Computed values

Calculations on Fe4Ni3 (space group C2/m) with RPBE yield a near-Fermi-level density of states (DOS, window half-width ≈ 0.2 eV) of 0.960 states/eV per atom, a spin polarisation in the vicinity of the Fermi level of -65.37 % and a maximum local spin moment of 2.689 Bohr magnetons. Calculations on FeTi2S2Se2 (001) (space group C2/m) (5.2 Å thick film) with GGA-PBE (remark: doubtful) yield a near-Fermi-level density of states (DOS, window half-width ≈ 0.2 eV) of 0.660 states/eV per atom. With PBE+D3(BJ), we obtain for NbSn2S4Se2 (space group Cm) a near-Fermi-level density of states (DOS, window half-width ≈ 0.2 eV) of 0.233 states/eV per atom. With revPBE, we obtain for face-centered cubic Pd (111) (13.4 Å thick film) a near-Fermi-level density of states (DOS, window half-width ≈ 0.2 eV) of 2.225 states/eV per atom. With PW91, we obtain for Ni2Ge (11-20) (space group P6_3/mmc) (6.0 Å thick film) a near-Fermi-level density of states (DOS, window half-width ≈ 0.2 eV) of 0.713 states/eV per atom. Calculations on a (100) film of TaWGe2Si2 (about 8 Å thick (on the ordered crystal's own axes), with Pt for the outermost Ge) with PW91 yield a near-Fermi-level density of states (DOS, window half-width ≈ 0.2 eV) of 0.671 states/eV per atom. With revPBE, we obtain for B2 NiAl (space group Pm-3m) a near-Fermi-level density of states (DOS, window half-width ≈ 0.2 eV) of 0.439 states/eV per atom and a mean Fermi speed of 6.734 10⁵ m/s. With PW91, we obtain for fluorite-type CoSi2 (111) (space group Fm-3m) (15.3 Å thick film) a near-Fermi-level density of states (DOS, window half-width ≈ 0.2 eV) of 0.456 states/eV per atom. With GGA-PBEsol, we obtain for Ru3Ga (0001) (space group P6_3/mmc) (8.6 Å thick film) a near-Fermi-level density of states (DOS, window half-width ≈ 0.2 eV) of 1.368 states/eV per atom. Calculations on ordered W0.5Mo0.5Si2 (100) (space group Cmmm) (9.0 Å thick film) with GGA-PBEsol yield a near-Fermi-level density of states (DOS, window half-width ≈ 0.2 eV) of 0.442 states/eV per atom. With BLYP, we obtain for the (11-20) surface of TaNbN (space group P3m1) (7.8 Å film) a near-Fermi-level density of states (DOS, window half-width ≈ 0.2 eV) of 0.624 states/eV per atom. Calculations on the (11-20) surface of AuAg (space group P-6m2) (8.8 Å film) with GGA-PBE (remark: doubtful) yield a near-Fermi-level density of states (DOS, window half-width ≈ 0.2 eV) of 0.224 states/eV per atom. Calculations on CoAl7 (110) (space group P2/m) (9.6 Å thick film) with DFT-LDA (remark: doubtful) yield a near-Fermi-level density of states (DOS, window half-width ≈ 0.2 eV) of 0.447 states/eV per atom. With GGA-PBE, we obtain for ordered KBa1.5Sr1.5 (11-20) (space group R3m) (7.1 Å thick film) a near-Fermi-level density of states (DOS, window half-width ≈ 0.2 eV) of 1.531 states/eV per atom. Calculations on AuAg3 (0001) (space group P6_3/mmc) (7.1 Å thick film) with DFT-LDA (remark: doubtful) yield a near-Fermi-level density of states (DOS, window half-width ≈ 0.2 eV) of 0.510 states/eV per atom. Calculations on the (010) surface of Ca2GaSn (space group Amm2) (6.8 Å film) with DFT-LDA yield a near-Fermi-level density of states (DOS, window half-width ≈ 0.2 eV) of 0.700 states/eV per atom. Calculations on RuCo5 (001) (space group P2/m) (12.4 Å thick film) with GGA-PBE yield a near-Fermi-level density of states (DOS, window half-width ≈ 0.2 eV) of 1.055 states/eV per atom, a spin polarisation in the vicinity of the Fermi level of -41.25 % and a maximum local spin moment of 1.931 Bohr magnetons. Calculations on a two-dimensional crystal of ordered MoSe0.5Te1.5 (space group Pm) (thickness 1 layer) with PBE+D3(BJ) yield a near-Fermi-level density of states (DOS, window half-width ≈ 0.2 eV) of 0.312 states/eV per atom. With DFT-LDA, we obtain for AuCuSn8 (space group C222) a near-Fermi-level density of states (DOS, window half-width ≈ 0.2 eV) of 0.449 states/eV per atom. With GGA-PBE, we obtain for PdSe2 (001) (space group Pa-3) (12.5 Å thick film) a near-Fermi-level density of states (DOS, window half-width ≈ 0.2 eV) of 0.456 states/eV per atom. Calculations on FeSb2 (001) (space group Pnnm) (7.8 Å thick film) with GGA-PBEsol (remark: doubtful) yield a near-Fermi-level density of states (DOS, window half-width ≈ 0.2 eV) of 0.880 states/eV per atom. With PBE+D3(BJ), we obtain for ZrSe3 (space group P2_1/m) a near-Fermi-level density of states (DOS, window half-width ≈ 0.2 eV) of 0.104 states/eV per atom. With GGA-PBE, we obtain for a (100) film of CoCuAl (about 7 Å thick) (remark: doubtful) a near-Fermi-level density of states (DOS, window half-width ≈ 0.2 eV) of 0.979 states/eV per atom. Calculations on the (100) surface of W2Co2CSe (space group Pmn21) (3.8 Å film) with GGA-PBEsol yield a near-Fermi-level density of states (DOS, window half-width ≈ 0.2 eV) of 0.901 states/eV per atom. Calculations on NbMo2S3Se3 (space group Cm) with PBE+D3(BJ) yield a near-Fermi-level density of states (DOS, window half-width ≈ 0.2 eV) of 0.371 states/eV per atom. With GGA-PBEsol, we obtain for TiNbSi4 (110) (space group F222) (6.2 Å thick film) a near-Fermi-level density of states (DOS, window half-width ≈ 0.2 eV) of 0.660 states/eV per atom. With DFT-LDA, we obtain for a (100) film of TaTiSi2 (about 10 Å thick (on the ordered crystal's own axes), with W for the outermost Ti) (remark: doubtful) a near-Fermi-level density of states (DOS, window half-width ≈ 0.2 eV) of 0.740 states/eV per atom. Calculations on a (111) film of PdAl2 (about 14 Å thick, with Cd for the outermost Al) with rev-vdW-DF2 (remark: doubtful) yield a near-Fermi-level density of states (DOS, window half-width ≈ 0.2 eV) of 0.455 states/eV per atom. With r²SCAN+rVV10, we obtain for a two-dimensional crystal of 1T-TiTe2 (thickness of 4 layers) a near-Fermi-level density of states (DOS, window half-width ≈ 0.2 eV) of 0.411 states/eV per atom. With r²SCAN+rVV10, we obtain for a two-dimensional crystal of NbWS2Se2 (space group Pm) (thickness of 2 layers) a near-Fermi-level density of states (DOS, window half-width ≈ 0.2 eV) of 0.382 states/eV per atom. Calculations on VGe2Sb (11-20) (space group R3m) (5.5 Å thick film) with GGA-PBE yield a near-Fermi-level density of states (DOS, window half-width ≈ 0.2 eV) of 0.498 states/eV per atom. Calculations on FeB-type ZrSi (100) (13.9 Å thick film) with GGA-PBEsol yield a near-Fermi-level density of states (DOS, window half-width ≈ 0.2 eV) of 0.532 states/eV per atom.